Calculated properties

Calculations on a surface Co atom (bonded to 7 Si, and to S of the adsorbate; 0.7 Å below the adsorbate-free surface's top heavy atom) beside reacted SOCl2 (split into OS (on Co and Si) and 2 × Cl (on Co and Si)) on bare CoSi2(111), ending in a Si-Co-Si trilayer (coverage 0.91 per nm²) with r2SCAN+rVV10 (remark: other products may be lower) yield a min. Co-Si bond distance of 2.26 angstrom, a d$_{max}$(Co–Si) of 2.36 angstrom and a cobalt–sulfur bond distance to the adsorbate of 2.17 angstrom.